Relaxed structures from a DFT study of these cases:
- C on O's site with added H near the interface of amorphous HfO2 on amorphous In3GaZn2O8
- C on O's site near the interface of amorphous HfO2 on amorphous In3GaZn2O8

They can include metastable forms and reference structures, such as a clean host or a free molecule. Learned potentials proposed many of the starting structures, and made any amorphous part.

A periodic cell (CGa10Hf40In30O159Zn20, charge -2), relaxed in r2SCAN:
260
Lattice="11 0 0 0 11 0 0 0 26.6804" pbc="T T T"
In 1.719 9.243 0.249
O 4.328 5.734 0.328
O 5.052 0.007 0.522
Ga 0.831 4.078 0.744
O 3.458 8.249 0.741
O 10.499 5.386 0.911
In 9.613 1.83 0.957
Zn 5.068 1.871 1.095
O 0.391 7.781 1.124
O 7 5.289 1.43
Zn 6.896 7.378 1.419
O 7.409 9.647 1.478
O 8.842 7.327 1.579
In 9.604 9.376 1.792
O 0.578 2.609 1.913
O 0.696 10.207 1.889
In 1.875 0.949 1.995
O 1.934 5.044 1.982
In 4.864 9.495 1.957
In 3.655 6.495 2.119
Zn 7.219 0.418 2.275
In 8.878 5.251 2.349
O 3.568 2.151 2.423
Ga 0.725 6.449 2.399
O 9.23 0.395 2.48
O 6.424 2.269 2.533
Zn 5.934 4.11 2.474
O 9.135 3.184 2.765
O 5.384 7.597 2.757
O 3.13 10.405 2.93
Zn 3.035 3.789 3.302
O 2.104 7.331 3.291
O 4.602 5.013 3.47
O 5.793 10.7 3.531
O 10.501 5.919 3.66
In 1.527 9.244 3.684
Zn 4.253 0.842 3.839
O 10.259 9.078 3.877
Zn 7.748 2.435 4.011
In 0.008 3.372 3.984
O 0.711 1.255 4.231
O 7.882 5.605 4.242
In 9.945 0.121 4.512
In 5.786 6.582 4.672
In 9.245 7.364 4.682
O 1.867 3.955 4.789
O 7.298 8.108 4.825
O 8.016 0.698 4.971
In 6.659 9.951 5.321
O 3.537 1.349 5.495
O 9.803 3.665 5.621
O 3.848 6.933 5.626
O 7.062 3.092 5.726
O 1.863 9.327 5.726
Ga 8.086 4.652 5.88
In 1.577 1.109 6.2
In 2.64 5.28 6.218
O 4.756 9.724 6.296
O 6.341 5.545 6.388
O 10.687 0.018 6.485
O 9.918 7.931 6.549
Ga 3.37 8.487 6.492
Ga 4.29 0.415 6.933
Zn 5.515 3.584 6.93
In 7.629 1.403 7.046
Zn 0.358 9.143 6.978
O 7.471 10.32 7.204
O 8.858 5.318 7.443
O 1.037 5.562 7.448
O 5.575 1.577 7.456
O 3.861 4.302 7.524
In 10.629 3.987 7.64
O 2.745 0.265 7.884
O 0.909 2.26 7.858
Ga 9.17 7.057 7.955
O 9.138 2.342 8.06
Zn 6.372 6.08 8.216
O 2.849 8.091 8.204
In 10.379 0.576 8.518
O 6.361 4.092 8.804
O 7.567 7.558 8.756
O 0.547 9.761 8.823
Zn 1.518 6.734 8.985
In 7.051 9.658 9.121
Zn 2.187 1.889 9.296
O 10.452 7.033 9.28
Zn 5.463 1.281 9.539
In 2.694 9.737 9.546
O 7.358 1.141 9.602
In 4.324 4.482 9.608
O 5.002 10.326 9.58
In 8.073 3.41 9.718
O 9.11 10.009 9.684
O 4.008 2.449 9.82
O 10.119 4.277 9.753
O 5.334 6.432 9.887
Ga 10.567 8.809 10.242
O 2.671 5.712 10.252
O 10.564 1.193 10.451
O 2.386 0.442 10.716
O 1.366 8.075 10.684
Ga 9.839 5.921 10.786
O 1.717 3.005 11.143
In 7.063 7.051 11.102
In 8.649 0.56 11.169
O 8.072 5.244 11.163
O 6.701 9.103 11.227
In 3.876 7.114 11.279
O 9.212 7.676 11.341
In 10.678 3.05 11.512
O 8.606 2.674 11.634
O 3.607 9.106 11.627
Ga 5.183 10.135 11.617
Zn 0.853 0.4 11.852
In 3.556 1.989 11.894
O 5.458 0.989 11.955
O 4.084 4.181 11.986
In 2.063 4.817 12.137
O 10.864 9.723 12.056
O 10.921 5.254 12.166
O 5.512 6.692 12.66
In 1.384 8.386 12.778
Zn 7.963 4.02 12.94
O 8.294 10.825 13.033
O 10.852 1.555 13.085
In 9.177 8.856 13.093
O 2.621 6.638 13.186
Ga 5.258 4.863 13.256
O 2.595 1.041 13.538
O 5.276 10.146 13.643
C 6.354 3.34 13.766
O 10.741 7.523 13.859
Hf 6.334 1.125 13.977
O 1.244 3.949 13.974
Zn 5.912 8.299 13.957
O 7.741 7.816 14.074
Zn 3.455 10.442 14.346
O 9.162 4.681 14.38
Hf 10.964 5.604 14.369
Zn 9.655 0.739 14.49
Hf 1.118 2.035 14.692
O 2.26 8.803 14.669
O 4.364 5.305 14.969
O 7.92 0.799 15.274
O 4.959 1.813 15.308
Hf 3.191 6.987 15.295
O 0.381 10.949 15.341
Zn 8.245 6.682 15.483
O 10.33 2.478 15.575
O 4.902 8.058 15.625
Hf 5.698 3.847 15.808
O 1.499 5.966 15.81
O 2.313 2.273 16.293
O 6.936 5.42 16.324
O 9.985 5.959 16.254
O 3.09 10.647 16.299
Hf 9.166 3.877 16.404
O 5.95 10.793 16.443
O 7.346 2.869 16.646
Hf 1.302 9.737 16.605
Hf 4.304 1.041 17.027
O 7.62 7.915 17.036
Hf 5.817 8.946 17.213
Hf 7.677 0.921 17.258
O 2.513 7.831 17.313
O 4.473 3.373 17.423
O 10.787 8.293 17.358
O 0.135 4.114 17.573
Hf 0.629 6.405 17.626
O 9.373 10.68 17.619
Hf 2.045 3.296 17.926
O 9.258 2.081 18.225
O 8.627 4.684 18.22
Hf 7.058 6.014 18.291
Hf 9.004 8.799 18.328
O 5.253 7.391 18.428
O 1.234 10.671 18.44
O 5.934 1.27 18.468
O 4.428 9.942 18.562
O 2.152 5.206 18.726
O 7.196 9.919 18.658
O 3.317 1.839 18.765
O 0.869 2.142 19.149
Hf 10.443 0.572 19.178
O 5.945 4.824 19.296
Hf 3.53 8.147 19.284
Hf 10.039 3.667 19.398
Hf 5.198 3.014 19.46
O 10.652 5.875 19.506
O 8.306 7.173 19.484
O 1.425 7.725 19.744
O 9.976 9.481 19.987
Hf 2.458 0.646 20.137
Hf 5.903 10.705 20.09
O 6.777 2.503 20.576
Hf 1.489 5.783 20.625
O 9.788 1.932 20.696
O 8.711 4.485 20.741
O 3.576 6.62 20.66
O 2.686 9.681 20.743
O 4.486 1.036 20.799
O 0.59 0.175 21.004
O 0.461 3.988 21.047
O 5.093 9.064 20.974
O 4.212 3.709 21.135
Hf 9.263 6.339 21.105
Hf 0.659 9.066 21.184
O 7.32 10.733 21.466
O 2.26 1.909 21.757
O 0.055 6.977 21.894
Hf 7.483 3.515 22.033
Hf 0.269 2.145 22.064
O 8.014 7.61 22.102
Hf 4.353 5.508 22.189
O 6.37 5.226 22.373
O 2.227 5.633 22.534
Hf 4.126 2.151 22.647
Hf 3.874 9.128 22.58
Hf 8.178 9.525 22.677
O 1.92 8.56 22.832
O 10.19 9.404 22.808
O 4.15 0.021 23.144
O 8.806 5.336 23.098
O 6.166 2.381 23.299
O 8.894 2.589 23.299
O 4.755 7.364 23.301
O 4.014 4.07 23.62
O 0.583 0.664 23.733
O 0.417 3.244 23.817
Hf 7.234 6.586 23.8
Hf 1.325 6.861 23.814
O 7.24 8.644 24.277
O 8.59 10.904 24.285
Hf 9.714 4.191 24.545
O 3.204 1.849 24.574
Hf 7.505 1.702 24.688
Hf 10.49 10.243 24.693
O 6.114 0.183 24.931
O 10.903 5.902 24.901
O 3.699 9.196 24.893
O 5.742 5.785 25.007
O 2.772 6.299 25.064
O 0.557 8.495 25.247
Hf 4.105 0.118 25.265
Hf 1.157 1.89 25.264
O 8.038 3.503 25.51
O 8.378 6.28 25.501
Hf 3.852 4.304 25.588
Hf 4.459 7.373 25.59
Hf 7.263 9.886 26.082
O 10.822 0.567 26.206
O 10.591 3.12 26.206
O 9.271 9.142 26.227
O 2.157 3.509 26.28
Zn 6.747 4.683 26.306
O 5.285 3.141 26.361
Hf 10.013 7.107 26.353
O 2.366 0.313 26.514
O 6.015 8.289 26.57
O 7.904 0.962 26.663

A periodic cell (CGa10Hf40In30O159Zn20, charge +4), relaxed in r2SCAN:
260
Lattice="11 0 0 0 11 0 0 0 26.6804" pbc="T T T"
In 1.732 9.244 0.314
O 4.376 5.726 0.368
O 5.112 10.974 0.515
Ga 0.819 4.08 0.758
O 3.476 8.242 0.751
O 10.485 5.376 0.921
In 9.619 1.82 0.975
Zn 5.094 1.849 1.07
O 0.426 7.754 1.151
O 6.988 5.283 1.453
Zn 6.908 7.379 1.47
O 7.431 9.649 1.516
O 8.857 7.331 1.62
In 9.614 9.382 1.831
O 0.57 2.597 1.919
O 0.691 10.181 1.943
In 1.855 0.926 1.999
O 1.935 5.037 1.992
In 4.855 9.477 1.968
In 3.651 6.484 2.137
Zn 7.222 0.398 2.321
In 8.869 5.235 2.341
O 3.554 2.133 2.358
Ga 0.733 6.434 2.436
O 9.235 0.393 2.505
Zn 5.908 4.095 2.475
O 6.373 2.238 2.561
O 9.108 3.168 2.76
O 5.375 7.581 2.788
O 3.115 10.38 2.943
Zn 2.998 3.75 3.243
O 2.117 7.285 3.366
O 4.569 4.979 3.507
O 5.766 10.672 3.543
O 10.503 5.865 3.675
Zn 4.265 0.874 3.755
In 1.555 9.212 3.754
In 10.949 3.364 3.941
O 10.284 9.049 3.938
Zn 7.743 2.386 3.971
O 0.63 1.261 4.275
O 7.883 5.557 4.257
In 9.926 0.078 4.545
In 5.787 6.523 4.649
In 9.243 7.325 4.659
O 1.822 3.832 4.759
O 7.986 0.636 4.937
O 7.289 8.027 4.856
In 6.614 9.864 5.276
O 3.453 1.321 5.392
O 9.786 3.673 5.634
O 7.066 3.019 5.695
O 3.891 6.862 5.75
O 1.832 9.141 5.836
Ga 8.068 4.589 5.865
In 2.584 5.258 6.036
In 1.509 1.259 6.194
O 6.308 5.445 6.364
O 4.728 9.648 6.365
O 9.837 7.823 6.591
Ga 3.364 8.397 6.577
O 10.686 10.984 6.556
Zn 5.436 3.49 6.677
Ga 4.205 0.375 6.768
In 7.58 1.294 6.965
Zn 0.249 9.096 6.962
O 7.492 10.208 7.128
O 5.511 1.5 7.338
O 3.739 4.08 7.27
O 0.948 5.572 7.252
In 10.644 3.957 7.561
O 8.732 5.16 7.582
O 2.7 0.368 7.815
O 0.828 2.256 7.943
Ga 8.994 6.985 7.944
O 9.093 2.224 8.017
Zn 6.25 6.02 8.145
O 2.887 8.043 8.396
In 10.285 0.463 8.574
O 6.226 3.941 8.737
O 7.394 7.513 8.735
Zn 1.21 6.629 8.813
O 0.536 9.644 8.913
In 6.956 9.649 9.024
Zn 5.342 1.27 9.325
In 8.151 3.555 9.335
In 4.214 4.365 9.269
O 10.239 6.957 9.305
Zn 2.054 1.991 9.399
In 2.648 9.971 9.385
O 7.18 0.81 9.451
O 4.807 10.343 9.619
O 9.063 9.871 9.734
O 10.169 4.23 9.792
O 5.186 6.305 9.837
O 3.955 2.423 9.911
O 2.519 5.416 9.873
Ga 10.49 8.68 10.26
In 3.461 7.266 10.429
O 10.307 1.106 10.543
O 1.188 7.567 10.736
O 2.266 0.474 10.761
O 7.829 5.203 10.828
Ga 9.667 5.821 10.834
In 6.92 7.084 10.983
In 8.321 0.449 11.132
O 6.588 9.132 11.141
O 1.596 2.922 11.215
O 8.148 2.63 11.392
In 10.385 2.944 11.539
O 9.067 7.524 11.455
O 3.414 9.04 11.546
Zn 6.575 3.702 11.597
Ga 5.04 10.082 11.56
In 1.745 4.881 11.745
Zn 0.686 0.337 11.809
In 3.554 1.944 11.939
O 10.935 9.548 12.082
O 5.459 0.906 12.218
O 4.786 3.917 12.189
O 10.651 5.014 12.295
O 2.977 6.385 12.576
In 1.579 8.228 12.688
O 5.907 6.627 12.82
O 10.814 1.561 13.129
Ga 4.516 5.487 13.141
O 8.189 10.804 13.09
In 9.361 8.63 13.183
O 2.642 1.034 13.589
O 8.181 4.388 13.578
O 5.167 9.887 13.624
O 1.667 4.039 13.799
O 10.993 7.284 13.782
Zn 5.968 8.148 13.998
C 7.168 4.329 14.067
Hf 6.36 0.475 14.198
Zn 3.373 10.37 14.336
Zn 9.678 0.566 14.375
O 7.839 8.277 14.428
Hf 0.157 5.378 14.466
Hf 1.234 2.196 14.567
O 2.374 8.646 14.612
O 4.276 5.383 14.984
O 5.226 2.067 15.129
O 10.578 3.33 15.156
O 0.36 0.165 15.416
O 8.076 0.815 15.372
O 9.494 5.637 15.559
Zn 8.05 6.867 15.642
Hf 3.214 7.152 15.656
O 4.99 8.066 15.73
Hf 5.593 4.033 15.959
O 1.453 6.037 15.95
O 5.856 10.826 16.133
O 2.357 2.366 16.241
O 3.046 10.699 16.267
O 7.388 3.046 16.471
O 6.68 5.638 16.466
Hf 9.25 3.882 16.619
Hf 1.21 9.939 16.718
Hf 4.27 1.197 16.863
O 7.643 8.007 17.194
Hf 7.763 1.046 17.314
Hf 5.843 9.06 17.285
O 4.397 3.574 17.42
O 2.596 7.902 17.43
O 10.81 8.311 17.381
O 0.182 4.288 17.63
O 9.476 10.802 17.687
Hf 2.072 3.396 17.933
Hf 0.861 6.577 17.93
O 9.315 2.265 18.099
O 5.905 1.414 18.243
O 8.742 4.982 18.171
Hf 7.07 6.165 18.448
Hf 9.06 8.905 18.406
O 5.33 7.513 18.522
O 4.512 10.048 18.534
O 7.237 10.182 18.54
O 1.248 10.805 18.469
O 3.341 1.868 18.665
O 2.262 5.245 18.834
O 0.898 2.269 19.148
Hf 10.477 0.683 19.274
O 6.008 4.821 19.301
Hf 5.206 3.053 19.513
Hf 10.143 3.839 19.504
Hf 3.666 8.27 19.504
O 10.737 5.968 19.592
O 8.371 7.325 19.594
O 1.519 7.759 19.748
O 10.062 9.592 20.008
Hf 5.931 10.84 20.104
Hf 2.493 0.772 20.175
O 6.822 2.423 20.489
O 9.8 2.069 20.673
O 8.673 4.593 20.672
O 4.5 1.136 20.762
Hf 1.578 5.838 20.791
O 3.65 6.697 20.777
O 2.688 9.8 20.762
O 5.083 9.169 20.938
O 0.607 0.28 21.032
O 0.475 4.08 21.113
O 4.277 3.77 21.174
Hf 9.31 6.408 21.232
Hf 0.698 9.151 21.275
O 7.362 10.707 21.427
O 2.271 2.008 21.78
O 0.144 7.048 21.933
Hf 7.535 3.49 21.988
Hf 0.262 2.187 22.168
O 8.042 7.653 22.161
Hf 4.444 5.549 22.32
O 6.448 5.21 22.399
O 2.291 5.677 22.641
Hf 4.148 2.208 22.717
Hf 3.923 9.172 22.673
Hf 8.202 9.568 22.736
O 10.227 9.444 22.82
O 1.984 8.615 22.859
O 4.182 0.082 23.14
O 8.89 5.38 23.078
O 6.218 2.388 23.227
O 8.957 2.63 23.255
O 4.861 7.412 23.313
O 4.064 4.083 23.675
O 0.579 0.712 23.752
O 0.47 3.296 23.857
Hf 7.276 6.605 23.853
Hf 1.37 6.925 23.928
O 7.279 8.669 24.326
O 8.633 10.952 24.289
O 3.223 1.871 24.603
Hf 9.742 4.239 24.583
Hf 7.53 1.718 24.691
Hf 10.511 10.27 24.754
O 6.14 0.216 24.923
O 10.945 5.935 24.944
O 3.784 9.214 24.878
O 5.764 5.801 25.017
O 2.82 6.335 25.119
Hf 4.136 0.142 25.295
Hf 1.185 1.909 25.308
O 0.6 8.529 25.277
O 8.039 3.53 25.465
O 8.425 6.244 25.51
Hf 4.515 7.389 25.642
Hf 3.866 4.312 25.654
Hf 7.267 9.918 26.131
O 10.866 0.568 26.25
O 10.588 3.115 26.21
O 2.165 3.518 26.314
Zn 6.761 4.678 26.327
O 9.288 9.158 26.251
O 5.313 3.131 26.354
Hf 10.026 7.122 26.403
O 2.397 0.301 26.532
O 6.052 8.291 26.616
O 7.92 0.984 26.658

A periodic cell (CGa10Hf40In30O159Zn20, charge +4), relaxed in r2SCAN:
260
Lattice="11 0 0 0 11 0 0 0 26.6804" pbc="T T T"
O 4.308 5.786 0.348
In 1.711 9.304 0.302
O 5.092 0.012 0.526
O 3.46 8.299 0.75
Ga 0.82 4.121 0.766
O 10.485 5.423 0.894
In 9.622 1.854 0.983
Zn 5.076 1.895 1.076
O 0.394 7.817 1.147
O 6.967 5.328 1.441
Zn 6.898 7.428 1.445
O 7.414 9.669 1.498
O 8.848 7.366 1.615
In 9.617 9.412 1.824
O 0.561 2.648 1.919
O 0.702 10.239 1.943
O 1.92 5.065 2.025
In 4.847 9.527 2
In 1.859 0.988 2.054
In 3.65 6.519 2.152
Zn 7.222 0.417 2.316
In 8.861 5.271 2.313
O 3.561 2.194 2.386
Ga 0.725 6.487 2.423
O 9.233 0.42 2.502
Zn 5.924 4.116 2.478
O 6.379 2.259 2.555
O 9.113 3.209 2.742
O 5.378 7.624 2.782
O 3.137 10.446 2.97
Zn 3.009 3.802 3.309
O 2.11 7.349 3.327
O 4.583 5.017 3.486
O 5.803 10.702 3.567
O 10.51 5.875 3.664
In 1.563 9.266 3.742
Zn 4.319 0.933 3.769
In 10.968 3.438 3.947
O 10.288 9.085 3.913
Zn 7.77 2.403 3.957
O 0.705 1.299 4.226
O 7.887 5.603 4.225
In 9.985 0.129 4.528
In 5.791 6.554 4.651
In 9.252 7.36 4.651
O 1.85 3.831 4.852
O 7.297 8.056 4.915
O 8.038 0.657 4.953
In 6.677 9.916 5.323
O 3.553 1.429 5.42
O 9.761 3.597 5.621
O 7.047 3.046 5.656
O 3.875 6.852 5.715
Ga 8.063 4.617 5.824
O 1.895 9.201 5.804
In 1.582 1.39 6.161
In 2.642 5.213 6.201
O 6.292 5.44 6.339
O 4.765 9.71 6.317
O 10.771 0.059 6.512
O 9.896 7.936 6.542
Ga 3.426 8.429 6.504
Ga 4.275 0.435 6.784
Zn 5.472 3.525 6.766
In 7.645 1.401 6.939
Zn 0.328 9.158 6.936
O 7.5 10.326 7.22
O 5.589 1.525 7.417
O 8.789 5.288 7.428
O 0.973 5.49 7.368
O 3.808 4.108 7.477
In 10.538 3.934 7.614
O 2.763 0.444 7.819
O 0.869 2.286 7.947
Ga 9.079 7.05 7.877
O 9.097 2.258 8.096
Zn 6.45 5.953 8.149
O 3.012 8.114 8.322
In 10.388 0.54 8.531
O 6.391 3.989 8.745
O 7.495 7.518 8.734
O 0.58 9.685 8.872
Zn 1.225 6.393 8.994
In 7.06 9.63 9.086
O 10.306 6.997 9.254
In 2.69 9.988 9.325
Zn 5.422 1.198 9.382
Zn 2.167 2.013 9.376
In 4.421 4.314 9.494
O 4.921 10.285 9.597
O 7.282 1.122 9.739
In 8.063 3.288 9.719
O 9.114 9.943 9.736
O 10.134 4.194 9.772
O 5.323 6.287 9.849
O 4.058 2.356 9.979
O 2.688 5.393 10.097
In 3.571 7.296 10.208
Ga 10.562 8.712 10.223
O 10.478 1.134 10.508
O 1.295 7.576 10.655
O 2.362 0.405 10.777
Ga 9.848 5.853 10.752
O 8.042 5.202 11.004
In 7.004 7.003 11.011
O 6.624 9.013 11.125
In 8.584 0.501 11.201
O 1.709 2.874 11.206
O 9.164 7.55 11.413
O 3.474 8.898 11.505
Ga 5.058 9.911 11.536
In 10.652 2.964 11.566
Zn 0.786 0.291 11.844
O 8.518 2.685 11.778
In 3.593 1.811 11.987
In 2.101 4.722 12.029
O 0.025 9.509 12.004
O 10.899 5.121 12.172
O 5.408 0.616 12.313
O 4.17 3.919 12.325
In 1.632 8.152 12.647
Zn 8.165 4.455 12.756
O 6.033 6.354 12.875
O 8.241 10.575 12.989
O 10.86 1.435 13.146
In 9.399 8.69 13.128
C 6.644 3.223 13.345
Ga 4.583 5.357 13.35
O 2.915 6.362 13.262
O 5.197 9.518 13.615
O 2.7 0.945 13.676
O 6.506 2.209 13.83
O 10.956 7.34 13.806
O 1.333 3.874 13.927
Zn 6.026 7.808 14.114
Hf 6.556 10.935 14.058
Zn 3.434 10.242 14.332
O 9.083 4.756 14.355
Hf 0.034 5.452 14.384
O 7.885 8.275 14.435
O 2.295 8.639 14.6
Zn 9.755 0.815 14.696
Hf 1.209 1.991 14.691
O 4.449 5.256 15.207
O 8.074 0.431 15.405
O 0.42 10.989 15.429
Hf 3.114 7.014 15.504
O 10.387 2.627 15.551
Zn 8.433 6.868 15.558
O 4.936 7.895 15.749
O 4.821 2.368 15.838
O 1.519 5.796 15.899
O 5.777 10.765 16.071
O 7.142 5.511 16.247
O 10.028 5.966 16.242
O 3.044 10.545 16.247
Hf 5.723 4.052 16.301
O 2.268 2.255 16.391
O 7.421 2.856 16.366
Hf 9.14 3.964 16.434
Hf 1.236 9.767 16.737
Hf 4.167 0.986 17.008
O 7.578 7.879 17.165
Hf 5.767 8.977 17.219
Hf 7.74 0.972 17.305
O 2.415 7.842 17.308
O 10.721 8.308 17.399
O 10.959 4.144 17.676
Hf 0.592 6.43 17.675
O 9.427 10.72 17.71
Hf 1.784 3.339 17.956
O 5.551 4.475 18.237
O 5.912 1.327 18.349
O 9.179 2.124 18.253
O 8.472 4.707 18.262
Hf 7.04 6.149 18.263
Hf 8.998 8.854 18.405
O 5.282 7.423 18.492
O 4.434 10 18.476
O 7.161 10.053 18.503
O 1.259 10.74 18.483
O 3.412 2.117 18.675
O 2.105 5.2 18.727
O 0.867 2.13 19.207
Hf 10.408 0.607 19.295
Hf 9.892 3.736 19.504
O 10.614 5.975 19.515
O 8.232 7.224 19.535
Hf 3.557 8.21 19.469
Hf 5.22 2.942 19.629
O 1.488 7.796 19.805
O 9.973 9.531 20.038
Hf 2.454 0.786 20.127
Hf 5.875 10.697 20.058
O 6.891 2.74 20.526
O 4.541 1.135 20.72
O 9.765 1.992 20.735
Hf 1.468 5.83 20.67
O 3.612 6.599 20.667
O 8.616 4.635 20.753
O 2.698 9.826 20.757
O 5.025 9.077 20.905
O 0.612 0.254 21.035
O 0.393 4.057 21.037
O 4.337 3.829 21.172
Hf 9.253 6.448 21.191
Hf 0.684 9.145 21.254
O 7.32 10.74 21.359
O 2.286 2.025 21.727
O 0.073 7.053 21.909
Hf 0.266 2.21 22.137
O 8.023 7.713 22.14
Hf 7.495 3.665 22.165
Hf 4.33 5.623 22.345
O 6.354 5.356 22.377
O 2.197 5.695 22.549
Hf 4.132 2.233 22.73
Hf 3.872 9.229 22.66
Hf 8.195 9.634 22.697
O 1.949 8.635 22.846
O 10.207 9.47 22.82
O 4.189 0.125 23.13
O 8.776 5.391 23.112
O 6.182 2.449 23.264
O 8.933 2.677 23.312
O 4.782 7.476 23.297
O 0.585 0.739 23.747
O 3.991 4.109 23.658
O 0.455 3.321 23.836
Hf 7.218 6.702 23.857
Hf 1.313 6.936 23.869
O 8.617 0.005 24.266
O 7.242 8.758 24.276
O 3.21 1.899 24.594
Hf 9.739 4.248 24.59
Hf 7.517 1.757 24.727
Hf 10.494 10.302 24.736
O 6.121 0.265 24.936
O 10.889 5.973 24.909
O 3.725 9.27 24.876
O 5.707 5.847 24.997
O 2.791 6.354 25.038
Hf 4.118 0.18 25.31
Hf 1.169 1.933 25.31
O 0.576 8.555 25.264
O 8.017 3.588 25.485
O 8.36 6.367 25.519
Hf 3.844 4.352 25.643
Hf 4.449 7.441 25.651
Hf 7.252 9.949 26.119
O 10.849 0.595 26.241
O 10.577 3.143 26.206
O 9.268 9.205 26.235
O 2.146 3.561 26.303
Zn 6.734 4.75 26.311
O 5.29 3.177 26.354
Hf 10.004 7.17 26.382
O 2.385 0.366 26.539
O 6.043 8.312 26.56
O 7.918 1.017 26.664
